Calculated properties

* amorphous InGaZnO<sub>4</sub>, O atom (bonded to 3 In; 3.83 Å from the defect) at an O vacancy (charge +2; the missing O was bonded to 1 In, 1 Ga and 2 Zn; nearest metals Zn at 1.9 Å, Ga at 2.4 Å, Zn at 2.5 Å, In at 2.6 Å and Ga at 3.4 Å): HSE06 on r2SCAN geometries (remark: such values missed their lab check; a learned potential made the glass; includes a lasting rearrangement of the glass) quadrupole coupling C_Q of ¹⁷O 5.20 MHz
* amorphous In-Ga-Zn oxide (In:Ga:Zn = 1:4:1), O atom (bonded to 3 Ga at 1.85 to 1.97 Å), defect-free, quenched sample 2: r2SCAN with semicore states (remark: such values missed their lab check; a learned potential made the glass) quadrupole coupling C_Q of ¹⁷O 5.56 MHz
* non-crystalline In–Ga–Zn oxide with [In]:[Ga]:[Zn] = 1:1:2, O atom (bonded to 1 In, 2 Ga and 1 Zn at 1.86 to 2.39 Å), defect-free, quenched sample 1: r2SCAN with semicore states (remark: such values missed their lab check; a learned potential made the glass) quadrupole coupling C_Q of ¹⁷O -2.72 MHz